| compound | space group | system | functional | remark | result |
|---|---|---|---|---|---|
| a single Hf adatom at a close-packed step of Pt(100) | - | - | transition-state theory on r²SCAN+rVV10 | this method missed its lab check on barriers; the adatom is metastable, as it's lower once it enters or rearranges the surface; the program warned about an electronic state | rate per path of hopping on the terrace (25 °C) 3.7e-16 s⁻¹; rate per path of hopping on the terrace (100 °C) 1.4e-10 s⁻¹; rate per path of hopping on the terrace (250 °C) 0.00034 s⁻¹; rate per path of hopping on the terrace (400 °C) 1.2 s⁻¹ |
| GaN(10-10), clean surface | - | band of the symmetric Mo-N stretch of N bonded to three Ga and Mo (mixed with the Ga-N stretch of N bonded to three Ga and Mo; one mode per cell) at the reacting site after the step MoO2Cl2 → MoO2Cl* + Cl*, A_cell = 1.0 nm² | r²SCAN+rVV10 | the product may have lower forms | harmonic wavenumber 691 cm-1 |
| reaction Co(EtCp)2(g) + 2 SiCl4(g) + 9 H2(g) → CoSi2(s) + 7 C2H4(g) + 8 HCl(g) | - | - | ωB97M-V with measured sublimation enthalpies and rev-vdW-DF2's formation energy of the solid | this method missed its lab check | reaction enthalpy at 298 K 6.17 eV |
| hexagonal NbN | #187 | Pt impurity, rich limits from the elemental reference phases or the onset of spontaneous vacancy formation, neglecting secondary compound phases | PBEsol on r²SCAN geometries | not checked against measurements | equilibrium activation energy of diffusion as an interstitial, from its most stable site (Nb-rich) 9.18 eV; equilibrium activation energy of diffusion as an interstitial, from its most stable site (N-rich) 11.85 eV |
| NO adlayer on Al-terminated NiAl(100) | - | lateral cell area: 1.0 nm² | r²SCAN+rVV10//rev-vdW-DF2 | not checked against measurements; the surface itself rearranges; at best metastable in rev-vdW-DF2 | mean adsorption energy per adsorbate (negative if bound) (11.0 per nm²) -3.51 eV |
| amorphous In-Ga oxide (In:Ga = 2:1) | - | In atom (with a share of the trapped electrons; neighbours O at 2.18, 2.22, 2.37, 2.38 and 2.52 Å; nearest metal Ga at 2.72 Å; 3.42 Å from the defect) at an O vacancy holding one H (charge -1; as H on metal; the missing O was bonded to 2 In and 1 Ga; nearest metals Ga at 1.9 Å, In at 2.1 Å, In at 2.3 Å, In at 3.2 Å and Ga at 3.3 Å) | r²SCAN ΔSCF | not checked against measurements; a learned potential made the glass; metals trap two of the electrons, and in HSE06 such forms are almost never as stable as charge +1; without the cell's charged background, about 0.2 eV higher per unit of positive charge | core-level In 3d binding-energy shift (relative to its element's mean in the defect-free film) -0.25 eV |
| amorphous Hf2Si2O5N2 | - | reaction Si-N + H2 → Si-H + H-N of one molecule with one Si-N bond, at one 1.68 Å bond picked as typical, with the attacked Si bonded to 2 O and 2 N, and the leaving N to 2 Si and 1 Hf at angles of 126° and 134° to the bond, at the transition state | r²SCAN+rVV10 | a learned potential made the glass; the attacked bond doesn't fully break; a higher saddle may lie on the way | Bader charge of the attacked Si 3.14 e; Bader charge of the leaving N -2.02 e; Bader charge of the molecule's attacking H -0.59 e; Bader charge of the transferred H 0.38 e |
| amorphous oxide with a metal composition of In:Ga:Zn = 3:2:1 | - | O atom (bonded to 1 In, 1 Ga and 1 Zn; 3.80 Å from the defect) at interstitial H (charge -1; as H on metal; nearest metals In at 1.8 Å, Ga at 2.0 Å, Zn at 2.0 Å, Ga at 2.8 Å and Ga at 3.1 Å) | r²SCAN | not checked against measurements; a learned potential made the glass; usually not the lowest form at this charge; without the cell's charged background, about 0.2 eV higher per unit of positive charge; with the core hole its sign may differ | initial-state O 1s binding-energy shift (relative to its element's mean in the defect-free film) -0.30 eV; initial-state O 1s binding-energy shift (relative to the same atom without the defect) 0.06 eV |